{"formula": "Cs3BiSbBr9", "sg": "P3m1", "xc": "PW91", "electron effective mass m* [m_e]": 0.43}
{"formula": "Mg2SnSiN4", "sg": "Pc", "xc": "PBE", "electron effective mass m* [m_e]": 0.25}
{"formula": "YInSc4Ga2N8", "sg": "C222", "xc": "PBEsol", "electron effective mass m* [m_e]": 0.24}
{"formula": "Ga2Al3As4Sb", "sg": "R3m", "xc": "PBE+D3", "remark": "doubtful: the gap is so narrow that the bands may be inverted", "electron effective mass m* [m_e]": 0.06}